Computed values

| Compound | Symmetry | Theory | Electrons per atom (filled shells, Rb 4p) | Band centre from the valence band top (filled shells, Rb 4p) [eV] | Electrons per atom (filled shells, Sn 5s) | Band centre from the valence band top (filled shells, Sn 5s) [eV] | Electrons per atom (filled shells, Sn 5p) | Band centre from the valence band top (filled shells, Sn 5p) [eV] |
|---|---|---|---|---|---|---|---|---|
| RbSnCl2F | P2_1/m | r²SCAN+rVV10 | 6.0 | -9.33 | 1.8 | -4.14 | 1.1 | -3.29 |